Simulation summary

According to ensemble Monte Carlo (on r2SCAN's valleys corrected by HSE06), InNbO<sub>3</sub> (space group R-3) (remark: with couplings borrowed from higher states) has a maximum drift velocity of electrons of 0.53 10⁷ cm/s, a field at which electrons reach 90% of their maximum velocity of 1600 kV/cm, an electron mobility along the field by Monte Carlo of 8 cm²/(V s), a mean energy of electrons at 300 kV/cm of 0.048 eV, a mean velocity of electrons over their first 50 nm at 300 kV/cm of 0.20 10⁷ cm/s and a drift velocity of electrons at 300 kV/cm of 0.20 10⁷ cm/s.

According to ensemble Monte Carlo (on r2SCAN's valleys corrected by HSE06, with an input set by hand), Li<sub>2</sub>HfN<sub>2</sub> (space group P-3m1) (bands: hse06, direction: fastest, kelvin: 300, field: 100, length: 50, alpha: 0.91) (remark: with an input chosen by hand) has a maximum drift velocity of electrons of 1.25 10⁷ cm/s, a field at which electrons reach 90% of their maximum velocity of 770 kV/cm, a fall of the electrons' velocity between the field of its maximum and twice that field of 11 %, a drift velocity of electrons at 100 kV/cm of 0.45 10⁷ cm/s, a mean energy of electrons at 100 kV/cm of 0.046 eV and a mean velocity of electrons over their first 50 nm at 100 kV/cm of 0.44 10⁷ cm/s.

According to ensemble Monte Carlo (on r2SCAN's valleys corrected by HSE06, with an input set by hand), Ag<sub>2</sub>HgSiSe<sub>3</sub>S (space group Cm) (bands: hse06, direction: fastest, kelvin: 300, field: 100, length: 50, deformation: 0.6) (remark: with an input chosen by hand, with imaginary phonons left out) has a maximum drift velocity of electrons of 1.352 10⁷ cm/s, a field at which electrons reach 90% of their maximum velocity of 24 kV/cm, a fall of the electrons' velocity between the field of its maximum and twice that field of 19 %, a drift velocity of electrons at 100 kV/cm of 0.92 10⁷ cm/s, a mean energy of electrons at 100 kV/cm of 0.709 eV and a mean velocity of electrons over their first 50 nm at 100 kV/cm of 2.82 10⁷ cm/s.

According to ensemble Monte Carlo (on r2SCAN's valleys corrected by HSE06), Y<sub>3</sub>GaS<sub>6</sub> (space group Cmc2<sub>1</sub>) (remark: with couplings borrowed from higher states) has a maximum drift velocity of electrons of 0.69 10⁷ cm/s, a field at which electrons reach 90% of their maximum velocity of 280 kV/cm, an electron mobility along the field by Monte Carlo of 45 cm²/(V s), a mean energy of electrons at 100 kV/cm of 0.050 eV, a mean velocity of electrons over their first 50 nm at 100 kV/cm of 0.344 10⁷ cm/s and a drift velocity of electrons at 100 kV/cm of 0.35 10⁷ cm/s.

According to ensemble Monte Carlo (on r2SCAN's valleys corrected by HSE06, with an input set by hand), Cs<sub>2</sub>GeSe<sub>3</sub> (space group C2/m) (bands: hse06, direction: fastest, kelvin: 300, field: 20, length: 50, alpha: 0.52) (remark: with an input chosen by hand, still rising where the simulation ends) has a maximum drift velocity of electrons of 0.33 10⁷ cm/s.

At the ensemble Monte Carlo (on r2SCAN's valleys corrected by HSE06) level, Al<sub>4</sub>AsP<sub>3</sub> (space group P-43m) shows a maximum drift velocity of electrons of 1.557 10⁷ cm/s, a mean velocity of electrons over their first 50 nm at 100 kV/cm of 1.67 10⁷ cm/s and a drift velocity of electrons at 100 kV/cm of 1.56 10⁷ cm/s.

At the ensemble Monte Carlo (on r2SCAN's valleys corrected by HSE06) level, Rb<sub>2</sub>W<sub>2</sub>O<sub>7</sub> (space group P2<sub>1</sub>/c) (remark: with imaginary phonons left out, still rising where the simulation ends) shows a maximum drift velocity of electrons of 0.94 10⁷ cm/s.

According to ensemble Monte Carlo (on r2SCAN's valleys corrected by HSE06), inverse spinel MgIn<sub>2</sub>S<sub>4</sub> (space group Imma) (bands: hse06, direction: fastest, kelvin: 300, field: 100, length: 50) has a maximum drift velocity of electrons of 1.99 10⁷ cm/s, a field at which electrons reach 90% of their maximum velocity of 52 kV/cm, a field at the electrons' peak velocity of 71 kV/cm, a fall of the electrons' velocity between the field of its maximum and twice that field of 21 %, a drift velocity of electrons at 100 kV/cm of 1.83 10⁷ cm/s and a mean energy of electrons at 100 kV/cm of 0.530 eV.

At the ensemble Monte Carlo (on r2SCAN's valleys corrected by HSE06) level, In<sub>4</sub>AsP<sub>3</sub> (space group P-43m) shows a maximum drift velocity of electrons of 2.741 10⁷ cm/s and a mean velocity of electrons over their first 50 nm at 100 kV/cm of 5.48 10⁷ cm/s.

According to ensemble Monte Carlo (on r2SCAN's valleys corrected by HSE06), Ba<sub>3</sub>La<sub>4</sub>O<sub>9</sub> (space group R3) (remark: still rising where the simulation ends) has a maximum drift velocity of electrons of 1.08 10⁷ cm/s.

At the ensemble Monte Carlo (on r2SCAN's valleys corrected by HSE06, with an input set by hand) level, MgHgGe<sub>2</sub>P<sub>4</sub> (space group I-4) (bands: hse06, direction: fastest, kelvin: 300, field: 100, length: 50, height: 0.4) (remark: with an input chosen by hand) shows a maximum drift velocity of electrons of 1.87 10⁷ cm/s, a field at which electrons reach 90% of their maximum velocity of 11 kV/cm, a field at the electrons' peak velocity of 15 kV/cm, a fall of the electrons' velocity between the field of its maximum and twice that field of 20 %, a drift velocity of electrons at 100 kV/cm of 0.85 10⁷ cm/s and a mean energy of electrons at 100 kV/cm of 0.675 eV.

According to ensemble Monte Carlo (on r2SCAN's valleys corrected by HSE06, with an input set by hand), chalcopyrite MgGeAs<sub>2</sub> (bands: hse06, direction: fastest, kelvin: 300, field: 100, length: 50, deformation: 0.5) (remark: with an input chosen by hand) has a maximum drift velocity of electrons of 1.50 10⁷ cm/s, a field at which electrons reach 90% of their maximum velocity of 4.8 kV/cm, a field at the electrons' peak velocity of 6.6 kV/cm, a fall of the electrons' velocity between the field of its maximum and twice that field of 42 %, a drift velocity of electrons at 100 kV/cm of 0.53 10⁷ cm/s and a mean energy of electrons at 100 kV/cm of 0.441 eV.

According to ensemble Monte Carlo (on r2SCAN's valleys corrected by HSE06), Zn<sub>2</sub>SiS<sub>4</sub> (space group I-4) (bands: hse06, direction: fastest, kelvin: 300, field: 100, length: 50) has a maximum drift velocity of electrons of 1.26 10⁷ cm/s, a field at which electrons reach 90% of their maximum velocity of 88 kV/cm, a fall of the electrons' velocity between the field of its maximum and twice that field of 15 %, a drift velocity of electrons at 100 kV/cm of 1.19 10⁷ cm/s, a mean energy of electrons at 100 kV/cm of 0.134 eV and a mean velocity of electrons over their first 50 nm at 100 kV/cm of 1.18 10⁷ cm/s.

At the ensemble Monte Carlo (on r2SCAN's valleys corrected by HSE06, with an input set by hand) level, sulvanite-type Cu<sub>3</sub>NbS<sub>4</sub> (bands: hse06, direction: fastest, kelvin: 300, field: 100, length: 50, deformation: 1.93) (remark: with an input chosen by hand) shows a maximum drift velocity of electrons of 0.33 10⁷ cm/s, a field at which electrons reach 90% of their maximum velocity of 260 kV/cm, a fall of the electrons' velocity between the field of its maximum and twice that field of 5 %, a drift velocity of electrons at 100 kV/cm of 0.21 10⁷ cm/s, a mean energy of electrons at 100 kV/cm of 0.056 eV and a mean velocity of electrons over their first 50 nm at 100 kV/cm of 0.20 10⁷ cm/s.

According to ensemble Monte Carlo (on r2SCAN's valleys corrected by HSE06), K<sub>2</sub>PdP<sub>2</sub> (space group Cmcm) (remark: still rising where the simulation ends) has a maximum drift velocity of electrons of 0.43 10⁷ cm/s.

At the ensemble Monte Carlo (on r2SCAN's valleys corrected by HSE06, with an input set by hand) level, Ag<sub>2</sub>GaAlO<sub>4</sub> (space group P-3m1) (bands: hse06, direction: fastest, kelvin: 300, field: 300, length: 50, alpha: 0.34) (remark: with an input chosen by hand, still rising where the simulation ends) shows a maximum drift velocity of electrons of 2.55 10⁷ cm/s.

According to ensemble Monte Carlo (on r2SCAN's valleys corrected by HSE06), InAsO3 (space group Pnma) (bands: hse06, direction: fastest, kelvin: 300, field: 300, length: 50) (remark: with couplings borrowed from higher states) has a maximum drift velocity of electrons of 1.05 10⁷ cm/s, a field at which electrons reach 90% of their maximum velocity of 610 kV/cm, a drift velocity of electrons at 300 kV/cm of 0.72 10⁷ cm/s, a mean energy of electrons at 300 kV/cm of 0.064 eV, a mean velocity of electrons over their first 50 nm at 300 kV/cm of 0.71 10⁷ cm/s and an electron mobility along the field by Monte Carlo of 46 cm²/(V s).

According to ensemble Monte Carlo (on r2SCAN's valleys corrected by HSE06, with an input set by hand), MgCd<sub>2</sub>Te<sub>3</sub> (space group Cc) (bands: hse06, direction: fastest, kelvin: 300, field: 100, length: 50, height: 0.42) (remark: with an input chosen by hand) has a maximum drift velocity of electrons of 1.20 10⁷ cm/s, a field at which electrons reach 90% of their maximum velocity of 15 kV/cm, a field at the electrons' peak velocity of 20 kV/cm, a fall of the electrons' velocity between the field of its maximum and twice that field of 33 %, a drift velocity of electrons at 100 kV/cm of 0.57 10⁷ cm/s and a mean energy of electrons at 100 kV/cm of 0.555 eV.

At the ensemble Monte Carlo (on r2SCAN's valleys corrected by HSE06) level, β-PtO<sub>2</sub> (space group Pnnm) (remark: still rising where the simulation ends) shows a maximum drift velocity of electrons of 0.56 10⁷ cm/s.

At the ensemble Monte Carlo (on r2SCAN's valleys corrected by HSE06) level, MgGa<sub>2</sub>SiN<sub>4</sub> (space group Pmn2<sub>1</sub>) (bands: hse06, direction: fastest, kelvin: 300, field: 300, length: 50) shows a maximum drift velocity of electrons of 2.75 10⁷ cm/s, a field at which electrons reach 90% of their maximum velocity of 230 kV/cm, a field at the electrons' peak velocity of 330 kV/cm, a fall of the electrons' velocity between the field of its maximum and twice that field of 33 %, a drift velocity of electrons at 300 kV/cm of 2.73 10⁷ cm/s and a mean energy of electrons at 300 kV/cm of 0.369 eV.

At the ensemble Monte Carlo (on r2SCAN's valleys corrected by HSE06, with an input set by hand) level, Ag<sub>2</sub>CdGeS<sub>4</sub> (space group I-4) (bands: hse06, direction: fastest, kelvin: 300, field: 100, length: 50, height: 0.67) (remark: with an input chosen by hand) shows a maximum drift velocity of electrons of 1.64 10⁷ cm/s, a field at which electrons reach 90% of their maximum velocity of 34 kV/cm, a field at the electrons' peak velocity of 47 kV/cm, a fall of the electrons' velocity between the field of its maximum and twice that field of 29 %, a drift velocity of electrons at 100 kV/cm of 1.11 10⁷ cm/s and a mean energy of electrons at 100 kV/cm of 0.514 eV.

At the ensemble Monte Carlo (on r2SCAN's valleys corrected by HSE06) level, Cd<sub>2</sub>GeS<sub>4</sub> (space group I-4) (bands: hse06, direction: fastest, kelvin: 300, field: 20, length: 50) shows a maximum drift velocity of electrons of 1.49 10⁷ cm/s, a field at which electrons reach 90% of their maximum velocity of 61 kV/cm, a field at the electrons' peak velocity of 83 kV/cm, a fall of the electrons' velocity between the field of its maximum and twice that field of 26 %, a drift velocity of electrons at 20 kV/cm of 0.523 10⁷ cm/s and a mean energy of electrons at 20 kV/cm of 0.047 eV.

At the ensemble Monte Carlo (on r2SCAN's valleys corrected by HSE06, with an input set by hand) level, CuHg<sub>2</sub>AlS<sub>4</sub> (space group I-4) (bands: hse06, direction: fastest, kelvin: 300, field: 100, length: 50, alpha: 0.63) (remark: with an input chosen by hand) shows a maximum drift velocity of electrons of 1.81 10⁷ cm/s, a field at which electrons reach 90% of their maximum velocity of 26 kV/cm, a field at the electrons' peak velocity of 33 kV/cm, a fall of the electrons' velocity between the field of its maximum and twice that field of 30 %, a drift velocity of electrons at 100 kV/cm of 1.00 10⁷ cm/s and a mean energy of electrons at 100 kV/cm of 0.968 eV.

According to ensemble Monte Carlo (on r2SCAN's valleys corrected by HSE06, with an input set by hand), CuMg2AlTe4 (space group I-42m) (bands: hse06, direction: fastest, kelvin: 300, field: 20, length: 50, height: 0.33) (remark: with an input chosen by hand) has a maximum drift velocity of electrons of 1.37 10⁷ cm/s, a field at which electrons reach 90% of their maximum velocity of 23 kV/cm, a field at the electrons' peak velocity of 32 kV/cm, a fall of the electrons' velocity between the field of its maximum and twice that field of 25 %, a drift velocity of electrons at 20 kV/cm of 1.15 10⁷ cm/s and a mean energy of electrons at 20 kV/cm of 0.078 eV.